## La3Pd4Cd4 (Immm)
DFT (r2SCAN) results
energy of formation: -0.68 eV per atom

## C6H6S6 (P2_1/c), +0.8% uniaxial strain along [010]
r2SCANh results
theoretical band gap: 3.38 eV